Simulation summary

HSE06 on r²SCAN geometries predicts that MgZnO2 (Pmc21) with Mo replacing 12.5% of the Mg atoms, i.e. 2.6×10²¹ Mo atoms per cm³ (ordered alloy, periodic array of neutral dopants, at the undoped r2SCAN lattice, site symmetry 1, no spin-orbit coupling) (remark: not checked against measurements; the host is distorted throughout the cell; another form is close in energy, and other methods may prefer it; one dopant per cell can't show mixed charge states) has a number of free carriers per dopant atom in the host bands of 0.00.